DFT-PBEsol predicts that SrAgBi (P-6m2) has a lowest q = 0 optical phonon frequency ν_opt (minus sign if imaginary) of 26.19 cm⁻¹.
GFN1-xTB (tight binding) gives wurtzite InN (P63mc) (+3% shear strain between [1-100] and [0001]) a lowest q = 0 optical phonon frequency ν_opt (minus sign if imaginary) of 67.77 cm⁻¹.
DFT-HSE06 gives tetragonal zircon BiVO4 (I41/amd) (-0.8% uniaxial strain along [100]) a lowest q = 0 optical phonon frequency ν_opt (minus sign if imaginary) of 54.87 cm⁻¹.
PET-OMat-S (machine-learned potential) predicts that CuNb2 (I4/mcm, no. 140) has a lowest q = 0 optical phonon frequency ν_opt (minus sign if imaginary) of 99.75 cm⁻¹.
DFT-r2SCAN predicts that Rh2CuAl3 (Cmmm) has a lowest q = 0 optical phonon frequency ν_opt (minus sign if imaginary) of 83.54 cm⁻¹.
DFT-PBEsol gives InPt5 (P-62m, no. 189) (+1.6% biaxial (0001) strain at constant perpendicular cell length) a lowest q = 0 optical phonon frequency ν_opt (minus sign if imaginary) of 59.36 cm⁻¹.
DFT-r2SCAN gives ordered Mg0.2Cd0.2Zn0.6Se (R3m, no. 160) a lowest q = 0 optical phonon frequency ν_opt (minus sign if imaginary) of 28.32 cm⁻¹, a relative permittivity εr (electronic contribution, averaged over directions) of 5.936 and a polarization-averaged long-wavelength refractive index of 2.436.
DFT-PBEsol predicts that Lu5Y3O4 (C2, no. 5) has a lowest q = 0 optical phonon frequency ν_opt (minus sign if imaginary) of 47.90 cm⁻¹.
DFT-r2SCAN gives Ca2CuO3 (dicalcium cuprate) (Immm, no. 71) (ε_[001] = +0.5%, uniaxial) a lowest q = 0 optical phonon frequency ν_opt (minus sign if imaginary) of 164.7 cm⁻¹.
rVV10 predicts that ordered Sr0.5Ca0.5Bi2O4 (Cm, no. 8) (+2.4% biaxial (100) strain at constant perpendicular cell length) has a lowest q = 0 optical phonon frequency ν_opt (minus sign if imaginary) of 29.47 cm⁻¹.
PET-OMat-S (machine-learned potential) predicts that Bi2CdK4 (R-3m, no. 166) has a lowest q = 0 optical phonon frequency ν_opt (minus sign if imaginary) of 19.93 cm⁻¹.
CHGNet 0.3.0 (machine-learned potential) predicts that CuMnF6 (R-3, no. 148) (remark: not the ground state) has a lowest q = 0 optical phonon frequency ν_opt (minus sign if imaginary) of 103.3 cm⁻¹.